{"formula": "anti-K2NiF4-type Ca4P2O", "xc": "r²SCAN+rVV10", "density ρ [g/cm3]": 2.64, "energy above the lowest-energy combination of other phases [meV/atom]": -42, "cohesive energy per atom [eV per atom]": 4.62}
{"formula": "Al3W2Ta3B", "sg": "P63/mcm, no. 193", "xc": "DFT-PBE", "density ρ [g/cm3]": 12.20, "energy above the lowest-energy combination of other phases [meV/atom]": 25, "cohesive energy per atom [eV per atom]": 6.75, "electronic DOS g(EF) [per eV per atom]": 0.47}
{"formula": "MoRh5IrB3", "sg": "Cmc21", "xc": "DFT-r2SCAN", "density ρ [g/cm3]": 11.70, "energy above the lowest-energy combination of other phases [meV/atom]": 71, "cohesive energy per atom [eV per atom]": 6.16, "electronic DOS g(EF) [per eV per atom]": 0.72}
{"formula": "BaBO2Cl", "sg": "P21, no. 4", "xc": "DFT-r2SCAN", "density ρ [g/cm3]": 3.75, "energy above the lowest-energy combination of other phases [meV/atom]": 6, "cohesive energy per atom [eV per atom]": 5.93}